Relaxed structures from a DFT study of the reaction Ta-N-H* + Ti(NMe2)4 → Ta-N-Ti(NMe2)3* + HNMe2 (next cycle's ligand exchange; following N-H* + TaCl5 → N-TaCl4* + HCl and then N-TaCl4* + NH3 → N-TaCl3(NH2)* + HCl and then N-TaCl3(NH2)* + NH3 → N-TaCl2(NH2)2* + HCl and then N-TaCl2(NH2)2* + NH3 → N-TaCl(NH2)3* + HCl and then N-TaCl(NH2)3* + NH3 → N-Ta(NH2)4* + HCl; the grafted Ta is bonded to one NH of the surface) on β-Si3N4(0001) with 6.0 NH2 and 6.0 NH per nm²

They can include metastable forms, forms that only their symmetry keeps from distorting, and reference structures, such as a clean host or a free molecule. Many lattices were held, and may come from another functional. Learned potentials proposed many of the starting structures, and made any amorphous part.

A slab (6 C, 69 H, 76 N, 45 Si, 1 Ta and 1 Ti atoms), relaxed in r2SCAN+rVV10 with the first 60 atoms held:
198
Lattice="13.1581 0 0 -6.5791 11.3953 0 0 0 30" pbc="T T F"
H 10.907 0.976 6
H 6.859 1.361 6
H 1.971 1.461 6
H 4.328 4.775 6
H 0.28 5.159 6
H 8.55 5.26 6
H -2.251 8.573 6
H 6.859 8.958 6
H 1.971 9.058 6
H 4.546 1.866 6.36
H -0.657 2.727 6.36
H 9.268 3.005 6.359
H -2.033 5.664 6.36
H 5.922 6.525 6.36
H 2.69 6.803 6.359
H 4.546 9.463 6.36
H -0.657 10.323 6.36
H -3.89 10.602 6.359
N 8.772 0 7.197
Si 10.487 0.212 7.197
Si 7.731 1.378 7.197
Si 1.52 2.207 7.197
N -0.203 2.392 7.197
N 4.609 2.426 7.197
N 8.752 2.779 7.197
N 2.193 3.798 7.197
Si 3.908 4.011 7.197
Si 1.152 5.177 7.197
Si 8.099 6.006 7.197
N -1.97 6.225 7.197
N 6.376 6.19 7.197
N 2.173 6.577 7.197
N -4.386 7.597 7.197
Si -2.672 7.809 7.197
Si 7.731 8.975 7.197
Si 1.52 9.804 7.197
N -0.203 9.989 7.197
N 4.609 10.023 7.197
N -4.406 10.375 7.197
N 4.386 0 8.649
N 10.985 1.02 8.649
N 1.97 1.372 8.649
N 6.782 1.406 8.649
Si 5.059 1.591 8.649
Si -1.152 2.42 8.649
Si 9.251 3.586 8.649
N -2.193 3.798 8.649
N 4.406 4.818 8.649
N 0.203 5.205 8.649
N 8.549 5.171 8.649
Si -1.52 5.39 8.649
Si 5.427 6.218 8.649
Si 2.672 7.384 8.649
N 4.386 7.597 8.649
N -2.173 8.617 8.649
N 1.97 8.969 8.649
N 6.782 9.003 8.649
Si 5.059 9.188 8.649
Si -1.152 10.017 8.649
Si -3.908 11.183 8.649
N 8.772 0 10.13
Si 10.493 0.201 10.105
Si 7.738 1.392 10.102
Si 1.505 2.208 10.102
N -0.219 2.389 10.096
N 4.618 2.416 10.094
N 8.76 2.793 10.094
N 2.193 3.799 10.13
Si 3.914 3.999 10.102
Si 1.159 5.188 10.101
Si 8.087 6.007 10.103
N -1.962 6.21 10.093
N 6.361 6.191 10.095
N 2.183 6.59 10.095
N -4.385 7.598 10.131
Si -2.663 7.796 10.102
Si 7.739 8.987 10.103
Si 1.505 9.806 10.098
N -0.219 9.99 10.089
N 4.618 10.009 10.098
N -4.401 10.391 10.095
Si -1.172 10.012 11.543
N 4.382 0.007 11.639
N 10.991 0.998 11.56
N 1.949 1.378 11.558
N 6.797 1.426 11.555
Si 5.077 1.592 11.556
Si -1.162 2.403 11.56
Si 9.247 3.602 11.556
N 10.967 3.793 11.644
N 4.411 4.803 11.556
N 0.215 5.218 11.554
N 8.533 5.176 11.557
Si -1.506 5.379 11.552
Si 5.421 6.205 11.557
Si 2.67 7.4 11.554
N -2.163 8.598 11.554
N 1.95 8.972 11.554
N 6.798 9.016 11.561
Si 5.077 9.184 11.559
Si -3.914 11.202 11.556
N 4.389 7.596 11.656
N -0.157 2.415 12.942
N 4.571 2.456 12.941
N 8.755 2.73 12.94
N -2.025 6.239 12.929
N 6.429 6.218 12.937
N 2.179 6.52 12.94
N -0.159 10.062 12.911
N 4.562 10.053 12.939
N -4.396 10.322 12.941
Si 10.481 0.235 13.034
Si 7.726 1.371 13.019
Si 1.537 2.208 13.023
Si 3.9 4.025 13.019
Si 1.142 5.155 13.015
Si 8.125 6.007 13.024
Si -2.673 7.818 13.02
Si 7.731 8.96 13.022
Si 1.527 9.828 13
N 8.775 0.004 13.179
N 2.196 3.799 13.18
N -4.379 7.599 13.186
H 4.159 1.823 13.627
H 9.512 2.68 13.624
H -0.505 3.079 13.635
H -2.447 5.607 13.611
H 2.953 6.438 13.604
H 6.086 6.889 13.625
H -3.631 10.271 13.616
H -0.492 10.758 13.579
H 4.258 9.43 13.682
H 1.621 7.936 14.258
N 10.89 1.124 14.447
N 6.735 1.293 14.432
N 2.112 1.377 14.425
N 4.335 4.943 14.42
N 0.138 5.098 14.417
N 8.689 5.185 14.432
N -2.158 8.713 14.395
H -1.165 8.915 14.399
N 1.869 8.921 14.437
N 6.731 8.902 14.44
H -0.543 5.84 14.515
H 1.804 0.424 14.561
H 11.862 1.328 14.627
H 6.095 2.058 14.597
H 8.388 4.234 14.592
H 5.318 5.133 14.564
H 6.13 9.701 14.604
H 10.396 0.819 15.282
H 7.259 1.046 15.265
H 2.06 1.909 15.284
H 3.886 4.645 15.276
H 0.638 4.946 15.284
H 8.689 5.733 15.282
H -2.457 8.405 15.313
H 7.266 8.692 15.276
H 4.56 8.323 15.771
H -0.454 10.309 15.89
H -3.316 10.403 16.164
Ta 2.106 9.331 16.337
N 4.049 8.846 16.476
H -4.064 8.123 16.69
N 0.169 10.243 16.691
H -0.731 6.15 16.794
H 4.679 9.054 17.241
C -2.89 10.407 17.183
H 0.106 11.139 17.163
N 2.692 11.118 17.15
H -2.103 11.163 17.205
N 1.272 7.987 17.417
H 3.649 11.268 17.444
N -2.402 9.101 17.583
H 8.67 0.341 17.68
C -3.531 8.198 17.661
H -1.891 5.251 17.788
C -0.93 5.794 17.809
H 1.656 7.117 17.766
H -3.691 10.748 17.863
H -3.214 7.197 17.953
H -0.154 5.049 18.064
Ti -0.537 8.686 18.137
H -4.283 8.55 18.389
N -0.949 6.895 18.737
N -0.31 9.645 19.761
H 1.697 9.042 19.92
H -2.258 10.392 19.931
H -2.307 6.024 20.102
C -1.299 6.473 20.07
H -0.601 5.706 20.451
C 0.947 9.602 20.482
C -1.316 10.392 20.481
H 5.576 0.042 20.643
H 1.341 10.616 20.66
H -1.283 7.321 20.757
H 0.825 9.123 21.467
H -1.498 9.957 21.477

A slab (6 C, 69 H, 76 N, 45 Si, 1 Ta and 1 Ti atoms), relaxed in r2SCAN+rVV10 with the first 60 atoms held:
198
Lattice="13.1581 0 0 -6.5791 11.3953 0 0 0 30" pbc="T T F"
H 10.907 0.976 6
H 6.859 1.361 6
H 1.971 1.461 6
H 4.328 4.775 6
H 0.28 5.159 6
H 8.55 5.26 6
H -2.251 8.573 6
H 6.859 8.958 6
H 1.971 9.058 6
H 4.546 1.866 6.36
H -0.657 2.727 6.36
H 9.268 3.005 6.359
H -2.033 5.664 6.36
H 5.922 6.525 6.36
H 2.69 6.803 6.359
H 4.546 9.463 6.36
H -0.657 10.323 6.36
H -3.89 10.602 6.359
N 8.772 0 7.197
Si 10.487 0.212 7.197
Si 7.731 1.378 7.197
Si 1.52 2.207 7.197
N -0.203 2.392 7.197
N 4.609 2.426 7.197
N 8.752 2.779 7.197
N 2.193 3.798 7.197
Si 3.908 4.011 7.197
Si 1.152 5.177 7.197
Si 8.099 6.006 7.197
N -1.97 6.225 7.197
N 6.376 6.19 7.197
N 2.173 6.577 7.197
N -4.386 7.597 7.197
Si -2.672 7.809 7.197
Si 7.731 8.975 7.197
Si 1.52 9.804 7.197
N -0.203 9.989 7.197
N 4.609 10.023 7.197
N -4.406 10.375 7.197
N 4.386 0 8.649
N 10.985 1.02 8.649
N 1.97 1.372 8.649
N 6.782 1.406 8.649
Si 5.059 1.591 8.649
Si -1.152 2.42 8.649
Si 9.251 3.586 8.649
N -2.193 3.798 8.649
N 4.406 4.818 8.649
N 0.203 5.205 8.649
N 8.549 5.171 8.649
Si -1.52 5.39 8.649
Si 5.427 6.218 8.649
Si 2.672 7.384 8.649
N 4.386 7.597 8.649
N -2.173 8.617 8.649
N 1.97 8.969 8.649
N 6.782 9.003 8.649
Si 5.059 9.188 8.649
Si -1.152 10.017 8.649
Si -3.908 11.183 8.649
Si 10.492 0.201 10.102
Si 7.737 1.391 10.103
Si 1.505 2.207 10.103
N -0.219 2.392 10.095
N 4.617 2.414 10.095
N 8.76 2.792 10.094
N 2.192 3.798 10.131
Si 3.913 3.998 10.101
Si 1.159 5.188 10.102
Si 8.086 6.006 10.101
N -1.962 6.212 10.093
N 6.361 6.19 10.094
N 2.183 6.589 10.095
N -4.386 7.598 10.131
Si -2.665 7.797 10.101
Si 7.738 8.989 10.101
Si 1.505 9.805 10.099
N -0.22 9.988 10.093
N 4.617 10.009 10.095
N -4.4 10.391 10.096
N 2.192 11.394 10.129
Si -1.169 10.009 11.55
N 4.382 0.004 11.646
N 10.99 1.002 11.554
N 1.949 1.377 11.559
N 6.795 1.422 11.555
Si 5.078 1.59 11.557
Si -1.164 2.407 11.558
Si 9.245 3.599 11.557
N 10.964 3.797 11.646
N 4.409 4.803 11.555
N 0.215 5.223 11.557
N 8.534 5.175 11.553
Si -1.506 5.383 11.554
Si 5.421 6.203 11.557
Si 2.671 7.399 11.554
N -2.17 8.601 11.555
N 1.949 8.97 11.555
N 6.796 9.018 11.556
Si 5.076 9.185 11.554
Si -3.915 11.2 11.559
N 4.39 7.596 11.655
N -0.158 2.425 12.938
N 4.564 2.457 12.937
N 8.746 2.728 12.938
N -2.019 6.249 12.933
N 6.429 6.21 12.94
N 2.188 6.52 12.945
N -0.165 10.028 12.929
N 4.546 10.054 12.928
N -4.403 10.32 12.943
Si 10.471 0.241 13.024
Si 7.715 1.369 13.03
Si 1.535 2.212 13.021
Si 3.897 4.024 13.016
Si 1.141 5.161 13.021
Si 8.125 6.001 13.019
Si -2.68 7.822 13.016
Si 7.725 8.957 13.018
Si 1.527 9.824 13.005
N 8.767 0.004 13.171
N 2.193 3.802 13.18
N -4.384 7.596 13.19
H 4.161 1.823 13.629
H 9.501 2.675 13.625
H -0.505 3.089 13.631
H -2.442 5.613 13.612
H 2.976 6.414 13.591
H 6.095 6.905 13.611
H 4.182 9.423 13.638
H -3.648 10.281 13.629
H -0.503 10.719 13.601
H 1.774 7.936 14.264
N 10.895 1.133 14.429
N 6.729 1.282 14.429
N 2.097 1.381 14.43
N 4.333 4.942 14.418
N 0.143 5.109 14.43
N 8.706 5.167 14.414
N -2.203 8.715 14.422
N 1.941 8.939 14.436
N 6.689 8.887 14.397
H -0.529 5.859 14.53
H -1.202 8.858 14.498
H 6.02 9.638 14.501
H 1.778 0.43 14.559
H 11.874 1.339 14.575
H 6.06 2.005 14.643
H 8.407 4.214 14.567
H 5.318 5.131 14.55
H 7.092 0.798 15.242
H 10.445 0.786 15.275
H 2.005 1.916 15.285
H 3.896 4.628 15.275
H 0.666 4.986 15.29
H 8.721 5.702 15.271
H -2.58 8.343 15.286
H 7.116 8.657 15.287
H 4.56 8.347 15.727
H 6.698 6.247 16.065
H -0.405 10.086 16.065
H 6.369 11.002 16.204
Ta 2.237 9.383 16.322
H -4.433 7.767 16.433
N 4.188 8.856 16.536
N 0.408 10.238 16.651
N 2.883 11.174 17.039
C 6.475 6.444 17.126
C -0.02 0.096 17.163
H 1.059 0.313 17.224
H -0.546 1.066 17.15
H 5.388 6.348 17.25
H 8.853 0.54 17.306
H 3.817 11.31 17.409
N 1.742 7.831 17.471
N 6.921 7.763 17.535
C 8.349 7.929 17.46
H 0.118 10.771 17.463
H 6.949 5.65 17.725
H -4.528 8.94 17.766
H 2.432 7.221 17.886
H 0.841 7.734 17.916
Ti 5.455 8.886 17.988
H 8.876 7.211 18.109
N 6.127 10.659 18.268
H 3.28 9.805 19.507
C 6.301 11.321 19.542
H 12.296 0.86 19.596
N 4.722 8.278 19.644
H 0.776 0.197 19.711
H 6.025 6.698 20.076
C 3.579 8.99 20.176
H 2.703 8.335 20.297
H 5.984 10.67 20.359
C 5.159 7.206 20.507
H 4.363 6.46 20.665
H 3.808 9.428 21.162
H 5.447 7.583 21.502

A slab (6 C, 69 H, 76 N, 45 Si, 1 Ta and 1 Ti atoms), relaxed in r2SCAN+rVV10 with the first 60 atoms held:
198
Lattice="13.1581 0 0 -6.5791 11.3953 0 0 0 30" pbc="T T F"
H 10.907 0.976 6
H 6.859 1.361 6
H 1.971 1.461 6
H 4.328 4.775 6
H 0.28 5.159 6
H 8.55 5.26 6
H -2.251 8.573 6
H 6.859 8.958 6
H 1.971 9.058 6
H 4.546 1.866 6.36
H -0.657 2.727 6.36
H 9.268 3.005 6.359
H -2.033 5.664 6.36
H 5.922 6.525 6.36
H 2.69 6.803 6.359
H 4.546 9.463 6.36
H -0.657 10.323 6.36
H -3.89 10.602 6.359
N 8.772 0 7.197
Si 10.487 0.212 7.197
Si 7.731 1.378 7.197
Si 1.52 2.207 7.197
N -0.203 2.392 7.197
N 4.609 2.426 7.197
N 8.752 2.779 7.197
N 2.193 3.798 7.197
Si 3.908 4.011 7.197
Si 1.152 5.177 7.197
Si 8.099 6.006 7.197
N -1.97 6.225 7.197
N 6.376 6.19 7.197
N 2.173 6.577 7.197
N -4.386 7.597 7.197
Si -2.672 7.809 7.197
Si 7.731 8.975 7.197
Si 1.52 9.804 7.197
N -0.203 9.989 7.197
N 4.609 10.023 7.197
N -4.406 10.375 7.197
N 4.386 0 8.649
N 10.985 1.02 8.649
N 1.97 1.372 8.649
N 6.782 1.406 8.649
Si 5.059 1.591 8.649
Si -1.152 2.42 8.649
Si 9.251 3.586 8.649
N -2.193 3.798 8.649
N 4.406 4.818 8.649
N 0.203 5.205 8.649
N 8.549 5.171 8.649
Si -1.52 5.39 8.649
Si 5.427 6.218 8.649
Si 2.672 7.384 8.649
N 4.386 7.597 8.649
N -2.173 8.617 8.649
N 1.97 8.969 8.649
N 6.782 9.003 8.649
Si 5.059 9.188 8.649
Si -1.152 10.017 8.649
Si -3.908 11.183 8.649
N 8.771 -0.001 10.127
Si 10.492 0.201 10.101
Si 7.737 1.392 10.101
Si 1.505 2.208 10.102
N -0.219 2.393 10.094
N 4.615 2.413 10.093
N 8.76 2.792 10.094
N 2.192 3.799 10.13
Si 3.913 3.998 10.101
Si 1.158 5.189 10.103
Si 8.087 6.006 10.103
N -1.961 6.212 10.095
N 6.361 6.189 10.094
N 2.183 6.59 10.095
N -4.385 7.597 10.131
Si -2.664 7.797 10.102
Si 7.739 8.987 10.101
Si 1.505 9.805 10.1
N -0.22 9.988 10.094
N 4.616 10.009 10.095
N -4.401 10.391 10.096
N 4.382 0.002 11.646
N 10.993 1.002 11.551
N 1.948 1.378 11.558
N 6.793 1.424 11.553
Si 5.074 1.588 11.555
Si -1.162 2.408 11.556
Si 9.248 3.602 11.556
N -2.191 3.798 11.645
N 4.411 4.801 11.555
N 0.217 5.225 11.558
N 8.534 5.175 11.556
Si -1.505 5.385 11.556
Si 5.419 6.204 11.555
Si 2.671 7.401 11.554
N -2.169 8.6 11.558
N 1.949 8.971 11.557
N 6.796 9.015 11.556
Si 5.077 9.184 11.554
Si -1.167 10.008 11.554
Si -3.916 11.201 11.558
N 4.389 7.596 11.652
N -0.16 2.419 12.94
N 4.555 2.449 12.937
N 8.756 2.729 12.937
N -2.019 6.249 12.936
N 6.427 6.216 12.934
N 2.19 6.519 12.945
N -0.162 10.031 12.933
N 4.564 10.055 12.933
N -4.407 10.322 12.942
Si 10.479 0.236 13.017
Si 7.725 1.368 13.016
Si 1.533 2.211 13.022
Si 3.897 4.023 13.017
Si 1.141 5.161 13.023
Si 8.121 6.003 13.022
Si -2.679 7.823 13.021
Si 7.724 8.957 13.018
Si 1.53 9.828 13.009
N 8.776 0.006 13.158
N 2.192 3.801 13.18
N -4.385 7.596 13.185
H 4.12 1.816 13.611
H 9.514 2.677 13.621
H -0.509 3.081 13.634
H -2.429 5.615 13.624
H 2.979 6.411 13.59
H 6.085 6.889 13.619
H 4.212 9.426 13.65
H -3.648 10.277 13.624
H -0.497 10.723 13.607
H 1.776 7.936 14.22
N 10.889 1.126 14.431
N 6.718 1.291 14.41
N 2.103 1.382 14.425
N 4.339 4.94 14.415
N 0.146 5.108 14.431
N 8.676 5.174 14.431
N -2.228 8.718 14.432
N 1.954 8.933 14.432
N 6.716 8.888 14.43
H 6.022 2.023 14.488
H 1.796 0.429 14.566
H 11.862 1.319 14.621
H 8.368 4.221 14.576
H 5.326 5.119 14.554
H -0.519 5.862 14.552
H -1.24 8.893 14.567
H 6.101 9.677 14.592
H 10.391 0.792 15.25
H 7.203 1.18 15.296
H 2.064 1.917 15.283
H 3.9 4.635 15.275
H 0.656 4.94 15.29
H 8.63 5.711 15.287
H -2.651 8.368 15.284
H 7.231 8.667 15.275
H 4.533 8.024 15.67
H -0.181 10.537 15.991
H 4.575 1.164 16.116
Ta 2.204 9.237 16.356
H 5.872 3.267 16.476
N 3.981 8.312 16.472
H 9.485 2.285 16.683
N 0.251 10.09 16.8
N 2.635 11.037 16.929
C 4.804 0.967 17.179
H -0.466 9.518 17.232
H 3.569 11.368 17.151
H 4.452 8.003 17.314
H -1.872 11.288 17.343
C 6.097 2.908 17.498
N 6.112 1.461 17.566
C 9.604 2.611 17.72
N 1.567 7.911 17.734
H 4.016 1.463 17.772
H 7.057 3.323 17.802
H 9.345 3.684 17.758
H 10.677 2.545 17.976
H 2.108 7.107 18.019
Ti 7.649 0.348 18.071
H 5.314 3.329 18.154
H 0.81 8.073 18.384
N 8.784 1.834 18.617
N 0.704 10.922 19.751
H 5.267 0.056 19.918
H 2.695 10.271 19.88
C 8.845 2.369 19.957
H 8.472 3.408 19.994
H 9.88 2.393 20.341
C 1.773 10.265 20.47
C -0.536 10.936 20.488
H 8.238 1.771 20.64
H 1.529 9.214 20.695
H -0.888 9.915 20.713
H 1.98 10.768 21.428
H 6.156 0.059 21.455

A slab (6 C, 69 H, 76 N, 45 Si, 1 Ta and 1 Ti atoms), relaxed in r2SCAN+rVV10 with the first 60 atoms held:
198
Lattice="13.1581 0 0 -6.5791 11.3953 0 0 0 30" pbc="T T F"
H 10.907 0.976 6
H 6.859 1.361 6
H 1.971 1.461 6
H 4.328 4.775 6
H 0.28 5.159 6
H 8.55 5.26 6
H -2.251 8.573 6
H 6.859 8.958 6
H 1.971 9.058 6
H 4.546 1.866 6.36
H -0.657 2.727 6.36
H 9.268 3.005 6.359
H -2.033 5.664 6.36
H 5.922 6.525 6.36
H 2.69 6.803 6.359
H 4.546 9.463 6.36
H -0.657 10.323 6.36
H -3.89 10.602 6.359
N 8.772 0 7.197
Si 10.487 0.212 7.197
Si 7.731 1.378 7.197
Si 1.52 2.207 7.197
N -0.203 2.392 7.197
N 4.609 2.426 7.197
N 8.752 2.779 7.197
N 2.193 3.798 7.197
Si 3.908 4.011 7.197
Si 1.152 5.177 7.197
Si 8.099 6.006 7.197
N -1.97 6.225 7.197
N 6.376 6.19 7.197
N 2.173 6.577 7.197
N -4.386 7.597 7.197
Si -2.672 7.809 7.197
Si 7.731 8.975 7.197
Si 1.52 9.804 7.197
N -0.203 9.989 7.197
N 4.609 10.023 7.197
N -4.406 10.375 7.197
N 4.386 0 8.649
N 10.985 1.02 8.649
N 1.97 1.372 8.649
N 6.782 1.406 8.649
Si 5.059 1.591 8.649
Si -1.152 2.42 8.649
Si 9.251 3.586 8.649
N -2.193 3.798 8.649
N 4.406 4.818 8.649
N 0.203 5.205 8.649
N 8.549 5.171 8.649
Si -1.52 5.39 8.649
Si 5.427 6.218 8.649
Si 2.672 7.384 8.649
N 4.386 7.597 8.649
N -2.173 8.617 8.649
N 1.97 8.969 8.649
N 6.782 9.003 8.649
Si 5.059 9.188 8.649
Si -1.152 10.017 8.649
Si -3.908 11.183 8.649
Si 10.492 0.201 10.104
Si 7.738 1.39 10.102
Si 1.504 2.206 10.102
N -0.22 2.39 10.096
N 4.615 2.412 10.092
N 8.761 2.792 10.094
N 2.193 3.797 10.131
Si 3.914 3.997 10.099
Si 1.159 5.188 10.099
Si 8.087 6.006 10.103
N -1.963 6.213 10.093
N 6.361 6.189 10.094
N 2.183 6.588 10.092
N -4.387 7.597 10.132
Si -2.665 7.799 10.105
Si 7.738 8.987 10.101
Si 1.505 9.802 10.107
N -0.22 9.988 10.097
N 4.617 10.01 10.095
N -4.4 10.389 10.093
N 2.192 11.394 10.134
Si 5.073 1.582 11.549
Si 2.67 7.4 11.549
N 10.993 0.998 11.563
N 1.944 1.372 11.557
N 6.793 1.427 11.556
Si -1.163 2.407 11.558
Si 9.253 3.603 11.553
N -2.188 3.801 11.641
N 4.416 4.797 11.554
N 0.216 5.222 11.551
N 8.531 5.173 11.558
Si -1.504 5.389 11.554
Si 5.42 6.204 11.555
N 4.388 7.594 11.646
N -2.17 8.6 11.56
N 1.943 8.968 11.564
N 6.794 9.02 11.557
Si 5.074 9.182 11.554
Si -1.164 10.004 11.559
Si -3.913 11.198 11.554
N -2.195 11.394 11.641
N -0.163 2.423 12.944
N 4.536 2.437 12.927
N 8.784 2.713 12.929
N 6.425 6.223 12.938
N -2.016 6.253 12.935
N 2.207 6.494 12.929
N -0.163 10.028 12.94
N 4.547 10.04 12.935
N -4.398 10.321 12.938
Si 10.47 0.223 13.026
Si 7.73 1.369 13.014
Si 1.53 2.204 13.021
Si 3.891 4.015 13.008
Si 1.14 5.153 13.011
Si 8.121 6.009 13.022
Si -2.674 7.826 13.031
Si 7.729 8.961 13.014
Si 1.528 9.805 13.041
N 2.189 3.793 13.177
N -4.386 7.6 13.184
N 2.187 11.394 13.186
H 4.086 1.804 13.593
H 9.541 2.663 13.613
H -0.495 3.109 13.625
H -2.415 5.619 13.629
H 2.993 6.38 13.576
H 6.075 6.889 13.627
H 4.149 9.405 13.625
H -3.632 10.268 13.613
H -0.548 10.64 13.657
H 1.899 7.874 14.108
H 5.981 2.121 14.337
N 10.923 1.098 14.447
N 2.104 1.375 14.423
N 6.708 1.415 14.41
N 4.344 4.915 14.415
N 0.136 5.096 14.416
N 8.677 5.168 14.422
N 1.987 8.862 14.408
N 6.719 8.938 14.43
H 11.905 1.331 14.531
H 8.386 4.207 14.536
H 5.33 5.102 14.543
H -0.496 5.88 14.528
N -2.249 8.714 14.45
H 6.135 9.762 14.527
H 1.812 0.417 14.557
H -1.273 8.824 14.703
H 10.592 0.645 15.293
H 7.223 1.548 15.273
H 2.048 1.905 15.283
H 3.919 4.566 15.265
H 0.7 4.991 15.252
H 8.62 5.684 15.29
H -2.764 8.419 15.271
H 7.253 8.784 15.279
H 0.47 11.008 15.729
H 4.644 8.851 15.786
H 4.751 0.928 16.304
Ta 2.013 8.831 16.388
H 8.384 0.138 16.503
N 1.136 10.772 16.458
N 4.004 9.044 16.552
H 2.949 6.336 16.72
N 2.074 6.846 16.735
H -2.587 10.806 16.801
H 1.316 6.234 17.001
N 0.003 8.56 16.995
C 4.397 0.354 17.179
H -0.387 7.656 17.254
H 4.538 9.098 17.411
H 3.567 0.923 17.633
H 6.483 1.934 17.799
N 5.449 0.106 18.13
Ti 0.031 9.965 18.237
H 9.194 0.291 18.25
C 6.069 1.309 18.615
N 2.107 9.648 18.58
H 3.958 10.675 18.801
C 2.875 10.848 18.899
H 5.367 1.939 19.187
H 6.902 1.074 19.297
H -0.124 7.121 19.368
H 1.959 7.689 19.35
H 3.563 8.414 19.507
C 2.481 8.621 19.554
N -0.699 9.094 19.824
H 2.696 11.165 19.938
C -0.593 7.695 20.171
H -1.591 7.262 20.357
H 2.248 8.94 20.58
H -1.558 10.85 20.588
C -1.439 9.798 20.853
H -2.445 9.367 20.989
H -0.001 7.529 21.087
H -0.932 9.738 21.831
